First-principles data

optPBE-vdW predicts that HfZr2TiO8 (space group P-42m) has a computed smallest direct gap of 3.345 eV.
PBEsol predicts that C$_{3}$Ge$_{2}$Ti (space group P6$_{3}$mc, #186) has an elastic constant C13 of 81.97 GPa, an elastic constant C33 of 358.8 GPa, an elastic constant C44 of 51.08 GPa, a Poisson's ratio (Hill average) of 0.286, a longitudinal speed of sound in a polycrystal of 7.523 km/s and a transverse speed of sound in a polycrystal of 4.121 km/s.
PET-OMat-S (machine-learned potential) predicts that Ta3Mo3Sb2 (space group R32) has a shear modulus (Hill average) of 95.11 GPa, a Young's modulus (Hill average) of 244.9 GPa, an elastic constant C11 of 319.4 GPa, an elastic constant C12 of 124.9 GPa, an elastic constant C13 of 133.6 GPa and an elastic constant C33 of 306.9 GPa.
r2SCAN predicts that AgAu$_{4}$Ni (space group P4/mmm, #123) (+4.5% shear deformation between [100] and [001]) has a mean distance to the nearest neighbour of 2.730 Å, a shortest distance from Ni to its first shell of neighbours of 2.611 Å and a longest distance from Ni to its first shell of neighbours of 2.904 Å.
MACE-MPA-0 (machine-learned potential) gives GeLaNiSn$_{2}$ (space group I4mm, #107) an elastic constant C44 of 19.69 GPa, a Poisson's ratio (Hill average) of 0.338, a longitudinal speed of sound in a polycrystal of 3.707 km/s, a transverse speed of sound in a polycrystal of 1.833 km/s and an elastic Debye temperature of 216.7 K.
SevenNet-0 (machine-learned potential) predicts that CaNNbO$_{2}$ (space group I4cm, #108) (in the SrNbNO$_{2}$ lattice) has a highest zone-centre vibration of the computed cell of 892.4 cm⁻¹.
optB88-vdW predicts that As$_{2}$Sc$_{3}$ (space group R-3m, #166) has a density of states within about 0.2 eV of the Fermi level of 0.899 states/eV per atom.
AM05 predicts that D022 hafnium trialuminide (space group I4/mmm, #139) has a volume of 16.9 Å³/atom.
HSE06 gives O$_{6}$TiV$_{3}$ (space group R3, #146) a net moment of 0.70 μB/atom.
EAM (force field) gives AgAu$_{3}$Cu$_{2}$ (space group C2/m, #12) a bulk modulus of 147 GPa.
r2SCAN gives BCMn$_{4}$ (space group I422, #97) a lattice constant a of 4.939 Å, a lattice constant c of 4.130 Å, a density of 7.997 g/cm³ and a mean distance to the nearest neighbour of 2.101 Å.
PBEsol gives Cd$_{2}$HgSeTe$_{2}$ (space group Cm, #8) (remark: without LO-TO splitting) a top optical phonon of 176 cm-1.
LDA gives Cu$_{3}$S$_{2}$SbTe$_{2}$ (space group Cmm2, #35) (remark: doubtful: it includes the strain energy of another functional's geometry) an energy of formation of 0.09 eV/atom.
r2SCAN predicts that CaCdBi2S4Br2 (space group C2/m) has a hole mass (harmonic mean over directions) of 1.001 m_e, a highest zone-centre vibration of the computed cell of 306.0 cm⁻¹ and an energy of mixing from CaBiS2Br and CdBiS2Br in the C2/m structure of -13.83 meV/atom.
PBEsol predicts that MgCuAgSiSe4 (space group I-4) has an energy of formation of -0.50 eV/atom.
r2SCAN gives PPdRu (space group F-43m, #216) a lattice constant a of 5.558 Å, a density of 9.225 g/cm³ and a mean distance to the nearest neighbour of 2.407 Å.
PBEsol predicts that Ti2WAl9 (space group Fmmm) has a phonon-limited resistivity at 300 K of 26.0 μΩ cm.
PBEsol predicts that CrO$_{7}$P$_{2}$Zn (space group P1, #1) has a volume of 11.4 Å³/atom.
mBEEF predicts that Al6P3AsSb2 (space group P3m1) (+1% uniaxial strain along [0001]) has a volume of 23.7 Å³/atom.
PET-OMAD-S (machine-learned potential) gives AlMgZn (space group Cmcm, #63) a shear modulus (Hill average) of 23.86 GPa, a Young's modulus (Hill average) of 62.97 GPa, a Poisson's ratio (Hill average) of 0.320, a longitudinal speed of sound in a polycrystal of 4.966 km/s, a transverse speed of sound in a polycrystal of 2.556 km/s and an elastic Debye temperature of 327.1 K.
r2SCAN gives As$_{3}$B$_{7}$P$_{2}$Sb$_{2}$ (space group R3m, #160) (+2.4% isotropic strain within the (11-20) plane) a lattice constant a of 3.490 Å, a lattice constant c of 60.40 Å, a density of 4.810 g/cm³, a mean distance to the nearest neighbour of 2.075 Å, a shortest distance from Sb to its first shell of neighbours of 2.180 Å and a longest distance from Sb to its first shell of neighbours of 2.348 Å.
HISS predicts that Pd9Mg2Cd (space group P-3m1) has a volume of 15.6 Å³/atom.
PET-OMat-S+D3(BJ) (machine-learned potential) gives Bi$_{4}$CdGa$_{4}$Te (space group R3m, #160) (+3% isotropic strain within the (11-20) plane) an energy relative to the unstrained cell of 13.63 meV/atom and a mean in-plane stress, positive in tension of 2.139 GPa.
PBEsol predicts that ORb$_{2}$Se$_{2}$Zn$_{2}$ (space group C2/m, #12) (-1% strain applied along the [100] axis) has a lowest optical phonon at the zone centre (negative if imaginary) of 68.31 cm⁻¹, a mean electronic relative permittivity of 4.916 and a long-wavelength refractive index (mean over directions) of 2.217.
MACE-MPA-0 (machine-learned potential) predicts that La$_{6}$O$_{2}$Pb$_{3}$ (space group I4/mmm, #139) has a volume of 29.9 Å³/atom.
r2SCAN predicts that Sc2MgSi2 (space group P4/mbm) has a resistivity from phonons at 300 K (in the basal plane) of 35.76 μΩ cm, a resistivity from phonons at 300 K (along c) of 21.55 μΩ cm, an electron-phonon coupling constant λ of 0.199 and an electrons' mean free path at 300 K of 10.27 nm.
PBEsol predicts that Sc3Ir3Co3Al2In (space group Imm2) has a density of states within about 0.4 eV of the Fermi level of 0.375 states/eV per atom, a shear modulus (Hill average) of 91.56 GPa, a Young's modulus (Hill average) of 234.8 GPa, a highest zone-centre vibration of the computed cell of 337.7 cm⁻¹, an energy of mixing from ScIrCoAl and ScIrCoIn in the F-43m structure of 2.780 meV/atom and a Poisson's ratio (Hill average) of 0.282.
LDA gives TiWRu2 (space group Cmcm) a density of states within about 0.2 eV of the Fermi level of 0.959 states/eV per atom.
r2SCAN+rVV10 gives Ni$_{5}$PTe$_{2}$ (space group I4/mmm, #139) (in the Ni$_{5}$AsTe$_{2}$ lattice) a mean distance to the nearest neighbour of 2.395 Å and a mean distance from the P site to its 12 nearest neighbours of 2.448 Å.
HSE06 predicts that AlIn$_{2}$Sc (space group I-4m2, #119) has a bulk modulus of 71 GPa.
PBEsol gives Al3GaP2Bi2 (space group C2) a bulk modulus of 61 GPa.
PBEsol+D3(BJ) gives carbon dioxide (space group P4$_{2}$/mnm, #136) a computed band gap of 6.70 eV.